DFT results

orthorhombic YF₃ [Pnma], nickel dopant on an yttrium site by DFT (r2SCAN) (remark: this charge state isn't settled) => nearest-neighbour distance d_NN of Ni (neighbour: F), charge 0 1.83 angstrom, Ni off-site displacement, q = 0 0.58 angstrom, nearest-neighbour distance d_NN of Ni (neighbour: F), charge -1 1.95 angstrom, Ni off-site displacement, q = -1 0.51 angstrom, nearest-neighbour distance d_NN of Ni (neighbour: F), charge -2 2.01 angstrom, Ni off-site displacement, q = -2 0.91 angstrom